1. the reaction ZrI4* + AlCl2* → AlCl2I* + ZrI3* on Al-terminated D023-ZrAl3(110): rev-vdW-DF2 Zr-I distance in the transition state (breaking bond) 4.61 Å, I-Al distance in the transition state (forming bond) 2.97 Å, magnitude of the transition state's imaginary frequency (rigid slab) 18 cm-1, net Bader charge on the adsorbate in the transition state -1.77 e, zero-point correction to the forward barrier -0.01 eV